| Crystal | Symmetry | Functional | Result |
|---|---|---|---|
| AsCaP | Pm, No. 6 | r²SCAN | elastic constant (C44) 43.8 GPa; elastic constant (C55) 27.7 GPa; elastic constant (C66) 43.6 GPa; elastic constant (C15) -8.0 GPa; elastic constant (C25) 4.4 GPa; elastic constant (C35) -4.6 GPa |
| Hf6IrSb2 | P-62m, No. 189 | r²SCAN | electrons per atom (filled shells, Sb 5p) 3.6; band centre from the Fermi level (filled shells, Sb 5p) -3.97 eV |